{"formula": "clean MgO(100) surface", "case": "ordered monolayer of the thiol C4H10S (R-SH → RS* + H*, R = butyl, H* on a surface anion), 4.55 molecules/nm², 2 per cell", "xc": "r²SCAN+rVV10 on rev-vdW-DF2 geometries", "remark": "this kind of calculation missed its lab check; such changes were mostly too negative; protons moved, so the layer isn't quite the equation's product", "work function shift ΔΦ on coating (vacuum-level step, excluding band bending) [eV]": 0.68}